Calculated properties

Sc2In2AlGaN6 (Pmm2, no. 25)
functional: HSE03
calculated largest spacing between adjacent energy levels near the Fermi level: 2.356 eV
calculated E_LUMO − E_HOMO: 2.356 eV

ordered CdSe0.2Te0.8 (R3m, no. 160), (11-20) surface plane, 4.6 Å thick layer
functional: PBE
γ_surf: 0.16 J m⁻²

In3GaS4, sheet
functional: PBE
remark: doubtful: it includes the strain energy of another functional's geometry
E_mix (reference: GaS and InS sheets of the same type): 16.33 meV atom⁻¹

BeSnAs2 (R3m, no. 160), (11-20) surface plane, 4.0 Å thick layer
functional: SCAN
remark: doubtful: it includes the strain energy of another functional's geometry
γ_surf: 0.57 J m⁻²

TiNbGe2Si2 (C2, no. 5), (100) surface plane, 4.3 Å thick layer
functional: PBE
density of states within about 0.2 eV of the Fermi energy: 0.512 states/eV per atom

AlOCl (Pmmn, no. 59), freestanding sheet, 2-layer slab
functional: optB86b-vdW
EA: 2.00 eV

α-CuInSe2
functional: PBE
E_form: -0.45 eV/atom
observed: formation enthalpy -200 kJ/mol

Na (Pm-3n, no. 223), (001) surface plane, 10.8 Å thick layer
functional: PBE
work function Φ: 2.58 eV
observed: Na (Im-3m): work function 2.8 eV (approximate)